DFT results

[DFT-r2SCAN] interstitial O near the interface of amorphous Al2O3 on amorphous SiO2, 0.7 Å into the amorphous SiO2 from interface 2, bonded to 1 Al + 1 Si at charge +1, bonded to 1 Al + 1 Si at charge -2, Fermi level at the VBM of amorphous Al2O3, against O2 molecules (remark: one site in one model; not checked against measurements): formation energy (charge 0) = 1.05 eV